{"formula": "2D In2Se3 (monolayer, structure type α-In2Se3)", "case": "ε_biaxial = +1%, optimised from a polar initial guess, 4-coordinated metal side down and 6-coordinated side up", "xc": "HSE06 on r2SCAN+rVV10 geometries", "remark": "not checked against measurements", "OOP 2D polarization (positive when pointing up) [pC/m]": -12.18, "electrostatic potential difference (top vacuum minus bottom vacuum) [V]": -1.375}
{"formula": "In2S3 (monolayer, structure type α-In2Se3)", "case": "ε_biaxial = -4%, optimised from a polar initial guess, 4-coordinated metal side down and 6-coordinated side up", "xc": "HSE06 on r2SCAN+rVV10 geometries", "remark": "not checked against measurements; another form is lower than the polar one", "OOP 2D polarization (positive when pointing up) [pC/m]": -15.49, "electrostatic potential difference (top vacuum minus bottom vacuum) [V]": -1.749}